crystal & space group & method & elongation of the equilibrium shape & flatness of the equilibrium shape & mean surface energy of the equilibrium shape [J/m²] & formation energy of a 5 nm particle [eV per atom] & sphericity of the equilibrium shape \\
\hline
Sr₄PdCd₃ & P4/mmm & r²SCAN+rVV10 & 1.07 & 1 & 0.70 & -0.197 & 0.95 \\